Calculated properties

compound; space group; functional; result; lab value
1T-zirconium(IV) sulfide; -; r2SCAN+rVV10; "theoretical density 3.76 g/cm³; formation energy with respect to competing phases -55 meV/atom; cohesive energy 5.84 eV/atom"; density 3.82 g/cm³ (hexagonal, 298 K), cohesive energy 5.98 eV per atom (heats of formation)
Nb2CsAsS2; P-6m2, no. 187; r2SCAN+rVV10; "modulus of rigidity (G) 49 GPa; Young modulus 126 GPa"; -